Computed values

## fluorite-type lead fluoride
HSE06+D3 results
calculated band-gap energy: 5.72 eV
experiment: band gap = 5.0 eV (cubic)

## vanadyl arsenate (VO(AsO₄)) (space group #85)
DFT-HSE06 results
calculated band-gap energy: 3.81 eV